Computed values

Q: What does r²SCAN+U give for GaFeBi2O6 (#146)?
A: The maximum longitudinal piezoelectric stress coefficient is 5.23 C m⁻², the maximum longitudinal piezoelectric strain coefficient is 143.5 pC/N, the maximum shear piezoelectric coefficient is 281.75 pC/N, the piezoelectric d coefficient for hydrostatic loading is 28.8 pC/N, the lowest eigenvalue of the piezoelectric strain tensor d_3jk (field along polar axis 3) is 5.5 pC/N and the maximum e31,f is 7.90 C m⁻².

Q: What does GGA-PBEsol give for BiTeO4 (Cc)?
A: The maximum longitudinal piezoelectric stress coefficient is 2.40 C m⁻², the maximum longitudinal piezoelectric strain coefficient is 23.07 pC/N, the largest g_33 over all crystal orientations is 59.7 mV m/N, the maximum shear piezoelectric coefficient is 55.8 pC/N, the piezoelectric d coefficient for hydrostatic loading is 4.8 pC/N and the largest squared coupling factor of the longitudinal thickness mode is 7.8 %.

Q: What does r²SCAN+U give for FeY3O6 (#36)?
A: The maximum longitudinal piezoelectric stress coefficient is 0.24 C m⁻², the maximum longitudinal piezoelectric strain coefficient is 2.0 pC/N, the maximum shear piezoelectric coefficient is 4.7 pC/N, the piezoelectric d coefficient for hydrostatic loading is 0.1 pC/N, the lowest eigenvalue of the piezoelectric strain tensor d_3jk (field along polar axis 3) is -0.9 pC/N and the maximum e31,f is 0.28 C m⁻².

Task: estimate the r²SCAN+U result for VMnLiF6 (#150).
Answer: maximum longitudinal piezoelectric stress coefficient 0.09 C m⁻², maximum longitudinal piezoelectric strain coefficient 2.45 pC/N, maximum shear piezoelectric coefficient 6.4 pC/N, piezoelectric d coefficient for hydrostatic loading 0.0 pC/N and maximum e31,f 0.25 C m⁻²

Q: What does GGA-PBEsol give for zinc blende ZnTe?
A: The maximum longitudinal piezoelectric stress coefficient is 0.10 C m⁻², the maximum longitudinal piezoelectric strain coefficient is 1.51 pC/N, the largest g_33 over all crystal orientations is 14.8 mV m/N, the maximum shear piezoelectric coefficient is 2.6 pC/N, the piezoelectric d coefficient for hydrostatic loading is 0.0 pC/N and the largest squared coupling factor of the longitudinal thickness mode is 0.1 %.